First-principles data

Compound, Symmetry, Theory, Result
CaCo₃, "R3̄m, #166", r²SCAN, Fermi-level DOS projected onto Ca 3d orbitals (per eV per Ca atom) 0.19; Fermi-level DOS projected onto Co 3d orbitals (per eV per Co atom) 0.51
Co4Ni4Ir, I4/mmm, r²SCAN, Fermi-level DOS projected onto Co 3d orbitals (per eV per Co atom) 0.95; Fermi-level DOS projected onto Ni 3d orbitals (per eV per Ni atom) 0.94; Fermi-level DOS projected onto Ir 5d orbitals (per eV per Ir atom) 0.70
Ti₃RuRh₂, "P4/mmm, #123", r²SCAN, Fermi-level DOS projected onto Ti 3d orbitals (per eV per Ti atom) 1.04; Fermi-level DOS projected onto Ru 4d orbitals (per eV per Ru atom) 0.34; Fermi-level DOS projected onto Rh 4d orbitals (per eV per Rh atom) 0.78
Pd8ZnSb2, C2/m, r²SCAN, Fermi-level DOS projected onto Pd 4d orbitals (per eV per Pd atom) 0.29; Fermi-level DOS projected onto Zn 3d orbitals (per eV per Zn atom) 0.011; Fermi-level DOS projected onto Sb 5s orbitals (per eV per Sb atom) 0.11; Fermi-level DOS projected onto Sb 5p orbitals (per eV per Sb atom) 0.48
Ti₄Rh₅In, "P4/mmm, #123", r²SCAN, Fermi-level DOS projected onto Ti 3d orbitals (per eV per Ti atom) 1.46; Fermi-level DOS projected onto Rh 4d orbitals (per eV per Rh atom) 0.59; Fermi-level DOS projected onto In 5s orbitals (per eV per In atom) 0.038; Fermi-level DOS projected onto In 5p orbitals (per eV per In atom) 0.18
cubic nickel diarsenide, -, r²SCAN, Fermi-level DOS projected onto Ni 3d orbitals (per eV per Ni atom) 0.16; Fermi-level DOS projected onto As 4s orbitals (per eV per As atom) 0.021; Fermi-level DOS projected onto As 4p orbitals (per eV per As atom) 0.21
Ba2Pd4AuBi3, P-4m2, r2SCAN+rVV10, Fermi-level DOS projected onto Ba 5d orbitals (per eV per Ba atom) 0.44; Fermi-level DOS projected onto Pd 4d orbitals (per eV per Pd atom) 0.33; Fermi-level DOS projected onto Au 5d orbitals (per eV per Au atom) 0.088; Fermi-level DOS projected onto Bi 6s orbitals (per eV per Bi atom) 0.035; Fermi-level DOS projected onto Bi 6p orbitals (per eV per Bi atom) 0.62
MnPt₄, "I4/m, #87", r²SCAN, Fermi-level DOS projected onto Mn 3d orbitals (per eV per Mn atom) 0.23; Fermi-level DOS projected onto Pt 5d orbitals (per eV per Pt atom) 1.20
CoNiRhPt, "I4̄m2, #119", r²SCAN, Fermi-level DOS projected onto Co 3d orbitals (per eV per Co atom) 0.67; Fermi-level DOS projected onto Ni 3d orbitals (per eV per Ni atom) 0.65; Fermi-level DOS projected onto Rh 4d orbitals (per eV per Rh atom) 0.64; Fermi-level DOS projected onto Pt 5d orbitals (per eV per Pt atom) 0.44
LaNiRhSnP, P4/nmm, r²SCAN, Fermi-level DOS projected onto La 5d orbitals (per eV per La atom) 0.58; Fermi-level DOS projected onto La 4f orbitals (per eV per La atom) 0.088; Fermi-level DOS projected onto Ni 3d orbitals (per eV per Ni atom) 0.43; Fermi-level DOS projected onto Rh 4d orbitals (per eV per Rh atom) 0.98; Fermi-level DOS projected onto Sn 5s orbitals (per eV per Sn atom) 0.053; Fermi-level DOS projected onto Sn 5p orbitals (per eV per Sn atom) 0.21
Ta₂MnCoIr₂Zn₂, "P4̄m2, #115", r²SCAN, Fermi-level DOS projected onto Ta 5d orbitals (per eV per Ta atom) 0.34; Fermi-level DOS projected onto Mn 3d orbitals (per eV per Mn atom) 0.70; Fermi-level DOS projected onto Co 3d orbitals (per eV per Co atom) 0.14; Fermi-level DOS projected onto Ir 5d orbitals (per eV per Ir atom) 0.20; Fermi-level DOS projected onto Zn 3d orbitals (per eV per Zn atom) 0.008
Sc₂CoP, "P2₁/m, #11", r²SCAN, Fermi-level DOS projected onto Sc 3d orbitals (per eV per Sc atom) 0.27; Fermi-level DOS projected onto Co 3d orbitals (per eV per Co atom) 0.43; Fermi-level DOS projected onto P 3p orbitals (per eV per P atom) 0.19
Ti₃CuIn, "C2/m, #12", r²SCAN, Fermi-level DOS projected onto Ti 3d orbitals (per eV per Ti atom) 0.68; Fermi-level DOS projected onto Cu 3d orbitals (per eV per Cu atom) 0.090; Fermi-level DOS projected onto In 5s orbitals (per eV per In atom) 0.011; Fermi-level DOS projected onto In 5p orbitals (per eV per In atom) 0.18
SrAl₂Si₂, "P3̄m1, #164", r²SCAN, Fermi-level DOS projected onto Sr 4d orbitals (per eV per Sr atom) 0.079; Fermi-level DOS projected onto Al 3p orbitals (per eV per Al atom) 0.032; Fermi-level DOS projected onto Si 3p orbitals (per eV per Si atom) 0.086
La₂NiScS₅, "Cmc2₁, #36", r²SCAN, Fermi-level DOS projected onto La 5d orbitals (per eV per La atom) 0.053; Fermi-level DOS projected onto La 4f orbitals (per eV per La atom) 0.013; Fermi-level DOS projected onto Ni 3d orbitals (per eV per Ni atom) 0.49; Fermi-level DOS projected onto Sc 3d orbitals (per eV per Sc atom) 0.12; Fermi-level DOS projected onto S 3p orbitals (per eV per S atom) 0.053
Ba₂RhCuN, "P4/mmm, #123", r2SCAN+rVV10, Fermi-level DOS projected onto Ba 5d orbitals (per eV per Ba atom) 0.48; Fermi-level DOS projected onto Rh 4d orbitals (per eV per Rh atom) 0.42; Fermi-level DOS projected onto Cu 3d orbitals (per eV per Cu atom) 0.034; Fermi-level DOS projected onto N 2p orbitals (per eV per N atom) 0.24
Ni9IrPt2, P4/mmm, r²SCAN, Fermi-level DOS projected onto Ni 3d orbitals (per eV per Ni atom) 1.27; Fermi-level DOS projected onto Ir 5d orbitals (per eV per Ir atom) 0.95; Fermi-level DOS projected onto Pt 5d orbitals (per eV per Pt atom) 0.47
SrPt₂Zn₅, "Immm, #71", r²SCAN, Fermi-level DOS projected onto Sr 4d orbitals (per eV per Sr atom) 0.76; Fermi-level DOS projected onto Pt 5d orbitals (per eV per Pt atom) 0.21; Fermi-level DOS projected onto Zn 3d orbitals (per eV per Zn atom) 0.008
BaRu₂P₂, "I4/mmm, #139", r²SCAN, Fermi-level DOS projected onto Ba 5d orbitals (per eV per Ba atom) 0.16; Fermi-level DOS projected onto Ru 4d orbitals (per eV per Ru atom) 0.44; Fermi-level DOS projected onto P 3p orbitals (per eV per P atom) 0.20
MgHfCu₂, "P4/mmm, #123", r²SCAN, Fermi-level DOS projected onto Hf 5d orbitals (per eV per Hf atom) 0.96; Fermi-level DOS projected onto Cu 3d orbitals (per eV per Cu atom) 0.10
La₂CoInBi, "P4/mmm, #123", r2SCAN+rVV10, Fermi-level DOS projected onto Bi 6p orbitals (per eV per Bi atom) 0.13
HfNbSb, "Pnma, #62", r²SCAN, Fermi-level DOS projected onto Hf 5d orbitals (per eV per Hf atom) 0.58; Fermi-level DOS projected onto Nb 4d orbitals (per eV per Nb atom) 0.60; Fermi-level DOS projected onto Sb 5s orbitals (per eV per Sb atom) 0.012; Fermi-level DOS projected onto Sb 5p orbitals (per eV per Sb atom) 0.080
SrMg2Cu2, I4/mmm, r²SCAN, Fermi-level DOS projected onto Sr 4d orbitals (per eV per Sr atom) 0.78; Fermi-level DOS projected onto Cu 3d orbitals (per eV per Cu atom) 0.066
Ta₅Nb₄Au, "P4/mmm, #123", r²SCAN, Fermi-level DOS projected onto Ta 5d orbitals (per eV per Ta atom) 0.89; Fermi-level DOS projected onto Nb 4d orbitals (per eV per Nb atom) 0.91; Fermi-level DOS projected onto Au 5d orbitals (per eV per Au atom) 0.15